Computed values

The reaction Al-O + HF → Al-F + H-O of one molecule with one Al-O bond in Al₂O₃ in the amorphous state (at one 1.68 Å bond picked for a low product, with the attacked Al bonded to 4 O, and the leaving O to 2 Al at an angle of 125° to the bond, before the molecule comes) was studied in r2SCAN+rVV10 (remark: a learned potential made the glass), where its net Bader charge of the aluminum atom under attack equals 2.47 e and its Bader charge on the leaving O atom equals -1.63 e.

Within r2SCAN+rVV10, the reaction Al-N + NH3 → Al-NH2 + H-N of one molecule with one Al-N bond in AlN in the amorphous state (at one 1.86 Å bond picked for a low product, with the attacked Al bonded to 4 N, and the leaving N to 4 Al at angles of 94°, 101° and 139° to the bond, at the transition state) (remark: a learned potential made the glass; other bonds change too; the attacked bond doesn't fully break) is found to have a net Bader charge of the aluminum atom under attack of 2.41 e, a Bader charge on the leaving N atom of -2.25 e, an AIM charge on the nitrogen atom from the reactant molecule of -1.60 e and an atoms-in-molecules (AIM) net charge of the transferred hydrogen of 0.46 e.

Within r2SCAN+rVV10, the reaction Al-O + HF → Al-F + H-O of one molecule with one Al-O bond in amorphous HfAl2O5 (at one 1.74 Å bond picked as typical, with the attacked Al bonded to 4 O, and the leaving O to 3 Al at angles of 111° and 133° to the bond, in the product) (remark: a learned potential made the glass; other bonds change too; the molecule splits at another bond first; the attacked bond doesn't fully break) is found to have a net Bader charge of the aluminum atom under attack of 2.51 e, a Bader charge on the leaving O atom of -1.53 e, an AIM charge on the fluorine atom from the reactant molecule of -0.89 e and an atoms-in-molecules (AIM) net charge of the transferred hydrogen of 0.65 e.

The reaction Al-O + HF → Al-F + H-O of one molecule with one Al-O bond in amorphous Zr2Al2O7 (at one 1.78 Å bond picked as typical, with the attacked Al bonded to 5 O, and the leaving O to 2 Al and 1 Zr at angles of 95° and 136° to the bond, in the product) was studied in r2SCAN+rVV10 (remark: a learned potential made the glass; other bonds change too; the molecule falls apart with no barrier; the attacked bond doesn't fully break), where its net Bader charge of the aluminum atom under attack equals 2.50 e, its Bader charge on the leaving O atom equals -1.50 e, its AIM charge on the fluorine atom from the reactant molecule equals -0.90 e and its atoms-in-molecules (AIM) net charge of the transferred hydrogen equals 0.66 e.

Within r2SCAN+rVV10, the reaction Al-O + HF → Al-F + H-O of one molecule with one Al-O bond in amorphous Al2SiO5 (at one 1.7 Å bond picked for a low transition state and for a low product, with the attacked Al bonded to 4 O, and the leaving O to 2 Al at an angle of 126° to the bond, in the product) (remark: a learned potential made the glass; other bonds change too; the molecule falls apart with no barrier; the attacked bond doesn't fully break) is found to have a net Bader charge of the aluminum atom under attack of 2.53 e, a Bader charge on the leaving O atom of -1.51 e, an AIM charge on the fluorine atom from the reactant molecule of -0.90 e and an atoms-in-molecules (AIM) net charge of the transferred hydrogen of 0.68 e.